Q: What does a learned potential (on structures that it relaxed and DFT didn't) give for orthorhombic perovskite CaTiO$_3$ (ion: H, by: interstitial, directions: 3)?
A: The MLFF-predicted migration energy E$_m$ for 3D diffusion of H_i is 0.55 eV.

Q: What does a learned potential (on structures that it relaxed and DFT didn't) give for orthorhombic CaGeO$_3$ perovskite (ion: H, by: interstitial, directions: 3)?
A: The MLFF-predicted migration energy E$_m$ for 3D diffusion of H_i is 0.55 eV.

Task: estimate the a learned potential (on structures that it relaxed and DFT didn't) result for NdAlO3 (space group R-3c) (ion: H, by: interstitial, directions: 3).
Answer: MLFF-predicted migration energy E$_m$ for 3D diffusion of H_i 0.29 eV

Q: What does a learned potential (on structures that it relaxed and DFT didn't) give for Li$_4$MoO$_5$ (space group I4, tetragonal) (ion: H, by: interstitial, directions: 3)?
A: The MLFF-predicted migration energy E$_m$ for 3D diffusion of H_i is 0.62 eV.

Q: What does a learned potential (on structures that it relaxed and DFT didn't) give for NaDyTi$_2$O$_6$ (space group Pmn2$_1$, orthorhombic) (ion: H, by: interstitial, directions: 3)?
A: The MLFF-predicted migration energy E$_m$ for 3D diffusion of H_i is 0.73 eV.

Task: estimate the a learned potential (on structures that it relaxed and DFT didn't) result for corundum-type Ga$_2$O$_3$ (ion: H, by: interstitial, directions: 3).
Answer: MLFF-predicted migration energy E$_m$ for 3D diffusion of H_i 0.84 eV

Task: estimate the a learned potential (on structures that it relaxed and DFT didn't) result for MoO(PO$_4$) (space group P4/n, tetragonal) (ion: H, by: interstitial, directions: 3).
Answer: MLFF-predicted migration energy E$_m$ for 3D diffusion of H_i 0.24 eV